First-principles data

Cd4ZnO5 (I-4) / DFT (r2SCAN) / crystallographic density D$_x$ 6.47 g/cm3 / E$_{hull}$ (compound itself excluded from the hull) 81 meV per atom / cohesive energy per atom 3.25 eV atom⁻¹
Ru3IrO8 (Immm) / DFT (r2SCAN) / crystallographic density D$_x$ 8.22 g/cm3 / E$_{hull}$ (compound itself excluded from the hull) 0 meV per atom / cohesive energy per atom 5.20 eV atom⁻¹ / DOS at the Fermi level 0.39 per eV per atom
Co$_3$Ni$_{13}$ (No. 229) / r2SCAN+rVV10 / crystallographic density D$_x$ 9.33 g/cm3 / E$_{hull}$ (compound itself excluded from the hull) 20 meV per atom / cohesive energy per atom 4.92 eV atom⁻¹ / DOS at the Fermi level 1.19 per eV per atom
Ba3SnBr2 (Immm) / r2SCAN+rVV10 / crystallographic density D$_x$ 4.71 g/cm3 / E$_{hull}$ (compound itself excluded from the hull) 35 meV per atom / cohesive energy per atom 3.82 eV atom⁻¹ / DOS at the Fermi level 0.14 per eV per atom
chalcopyrite copper gallium diselenide / r2SCAN+rVV10 / crystallographic density D$_x$ 5.61 g/cm3 / E$_{hull}$ (compound itself excluded from the hull) -40 meV per atom / cohesive energy per atom 3.69 eV atom⁻¹; vs lab value: density 5.56 g/cm³ (chalcopyrite), cohesive energy 3.456 eV per atom (mass spectrometry)
β′-MoO3 (P21/c) / DFT (r2SCAN) / crystallographic density D$_x$ 4.46 g/cm3 / E$_{hull}$ (compound itself excluded from the hull) -33 meV per atom / cohesive energy per atom 5.61 eV atom⁻¹; vs lab value: MoO3 (orthorhombic, Pnma): density 4.69 g/cm³, cohesive energy 2136 kJ/mol, or 5.535 eV per atom (atomization energy at 0 K)
magnesium tin nitride (No. 33) / DFT (r2SCAN) / crystallographic density D$_x$ 5.10 g/cm3 / E$_{hull}$ (compound itself excluded from the hull) -111 meV per atom / cohesive energy per atom 4.14 eV atom⁻¹
perovskite HoVO$_3$ / r2SCAN+U / crystallographic density D$_x$ 7.91 g/cm3 / E$_{hull}$ (compound itself excluded from the hull) -44 meV per atom
AgSbTe (Pnma) / DFT (r2SCAN) / crystallographic density D$_x$ 5.93 g/cm3 / E$_{hull}$ (compound itself excluded from the hull) 26 meV per atom / cohesive energy per atom 2.62 eV atom⁻¹
CsCr$_2$Se$_4$ (No. 10) / DFT (r2SCAN) / crystallographic density D$_x$ 4.65 g/cm3 / E$_{hull}$ (compound itself excluded from the hull) 28 meV per atom / cohesive energy per atom 3.49 eV atom⁻¹ / DOS at the Fermi level 0.35 per eV per atom
Na8BeAl4Si7O24Cl2 (P-4) / DFT (r2SCAN) / crystallographic density D$_x$ 2.29 g/cm3 / E$_{hull}$ (compound itself excluded from the hull) 60 meV per atom / cohesive energy per atom 5.65 eV atom⁻¹
CaBr$_4$ (No. 2) / DFT (r2SCAN) / crystallographic density D$_x$ 3.74 g/cm3 / cohesive energy per atom 2.85 eV atom⁻¹
La2Ni4CuSb3 (P-4m2) / DFT (r2SCAN) / crystallographic density D$_x$ 8.17 g/cm3 / E$_{hull}$ (compound itself excluded from the hull) 17 meV per atom / cohesive energy per atom 4.46 eV atom⁻¹ / DOS at the Fermi level 0.46 per eV per atom
CaV$_3$O$_8$ (No. 12) / r2SCAN+U / crystallographic density D$_x$ 3.34 g/cm3 / E$_{hull}$ (compound itself excluded from the hull) 18 meV per atom
K$_4$GeSe$_4$ (No. 218) / r2SCAN+rVV10 / crystallographic density D$_x$ 3.15 g/cm3 / E$_{hull}$ (compound itself excluded from the hull) -35 meV per atom / cohesive energy per atom 3.25 eV atom⁻¹; vs lab value: K4GeSe4 (cubic): density 3.155 g/cm³ (203 K, calculated from X-ray cell)
YRh$_3$B$_2$ (No. 191) / DFT (r2SCAN) / crystallographic density D$_x$ 8.87 g/cm3 / E$_{hull}$ (compound itself excluded from the hull) 2 meV per atom / cohesive energy per atom 6.24 eV atom⁻¹ / DOS at the Fermi level 0.36 per eV per atom